First-principles data

Within SCAN+rVV10, SrMg2PtSi [I4mm, No. 107] is found to have a density of states within about 0.2 eV of the Fermi energy of 0.381 states/eV per atom. Within DFT-r2SCAN, the Pd2AuSn4 (0001) surface [R-3m, No. 166] (9.2 Å film) is found to have a density of states within about 0.2 eV of the Fermi energy of 0.614 states/eV per atom. Within DFT-r2SCAN, ZrTa2Si2 [P4/mbm, No. 127] is found to have a density of states within about 0.2 eV of the Fermi energy of 0.208 states/eV per atom. Within BLYP, the W2Pt4Ni3 (001) surface [C2/m, No. 12] (15.1 Å film) is found to have a density of states within about 0.2 eV of the Fermi energy of 0.616 states/eV per atom. Within DFT-PBEsol, Ti2Cu3Al [Cmmm] is found to have a density of states within about 0.2 eV of the Fermi energy of 0.773 states/eV per atom, a near-EF spin polarization of 6.39 % and a largest atomic spin magnetic moment of 0.473 Bohr magnetons. Within DFT-HSE06, the AgZnTe2 (110) surface [I-42d, No. 122] (4.4 Å film) is found to have a density of states within about 0.2 eV of the Fermi energy of 0.667 states/eV per atom. YNiIn [P-62m] was studied in r2SCAN+rVV10 (remark: doubtful), where its density of states within about 0.2 eV of the Fermi energy equals 0.709 states/eV per atom. Within DFT-HSE06, Cs2BiF6 [Fm-3m] is found to have a density of states within about 0.2 eV of the Fermi energy of 0.522 states/eV per atom. The (010) surface of MnPt6Zn5 [Cmmm] (6.0 Å film) was studied in DFT-r2SCAN (remark: not the ground state; doubtful), where its density of states within about 0.2 eV of the Fermi energy equals 0.275 states/eV per atom. Mg5Zn [P4/mmm, No. 123] was studied in r2SCAN-L, where its density of states within about 0.2 eV of the Fermi energy equals 0.423 states/eV per atom. Within optB88-vdW, the Hf2MnRh (110) surface [P4/mmm, No. 123] (11.2 Å film) is found to have a density of states within about 0.2 eV of the Fermi energy of 0.685 states/eV per atom, a near-EF spin polarization of -48.01 % and a largest atomic spin magnetic moment of 2.193 Bohr magnetons. the ZrCr6Ge6 (10-11) surface [P6/mmm, No. 191] (11.5 Å film) was studied in DFT-PBEsol, where its density of states within about 0.2 eV of the Fermi energy equals 0.843 states/eV per atom. A sheet of MoReS4 [C2/m, No. 12] (1 layer) was studied in GAM, where its density of states within about 0.2 eV of the Fermi energy equals 0.400 states/eV per atom. Within HISS, Mo5Ag [C2/m, No. 12] is found to have a density of states within about 0.2 eV of the Fermi energy of 0.399 states/eV per atom. W5Cr [C2/m, No. 12] was studied in MS-B86bl, where its density of states within about 0.2 eV of the Fermi energy equals 0.497 states/eV per atom. Within DFT-r2SCAN, the ScZrSe (110) surface [P4/nmm, No. 129] (10.7 Å film) is found to have a density of states within about 0.2 eV of the Fermi energy of 0.835 states/eV per atom. Within rVV10, a sheet of TaPtSe3Te [Cm, No. 8] (3 layers) is found to have a density of states within about 0.2 eV of the Fermi energy of 0.606 states/eV per atom. the MoNi2 (001) surface [I4/mmm, No. 139] (21.5 Å film) was studied in DFT-r2SCAN, where its density of states within about 0.2 eV of the Fermi energy equals 0.987 states/eV per atom. the Sc3Se2S2 (001) surface [C2/m, No. 12] (6.4 Å film) was studied in DFT-PBEsol, where its density of states within about 0.2 eV of the Fermi energy equals 0.380 states/eV per atom. The (001) surface of SrCa3Rh [P-1] (21.1 Å film) was studied in DFT-HSE06, where its density of states within about 0.2 eV of the Fermi energy equals 0.552 states/eV per atom. Within DFT-PBEsol, the Co2Ni7 (11-20) surface [P-31m, No. 162] (4.2 Å film) is found to have a density of states within about 0.2 eV of the Fermi energy of 1.593 states/eV per atom, a near-EF spin polarization of -76.45 % and a largest atomic spin magnetic moment of 1.870 Bohr magnetons. Within DFT-r2SCAN, the CaAu2In2 (100) surface [I4/mmm, No. 139] (6.5 Å film) (remark: doubtful) is found to have a density of states within about 0.2 eV of the Fermi energy of 0.629 states/eV per atom. The (001) surface of VMo11 [Immm] (6.6 Å film) was studied in DFT-HSE06, where its density of states within about 0.2 eV of the Fermi energy equals 0.690 states/eV per atom. Within SOGGA, the BaAg (010) surface [Pnma, No. 62] (4.9 Å film) (remark: doubtful) is found to have a density of states within about 0.2 eV of the Fermi energy of 0.547 states/eV per atom.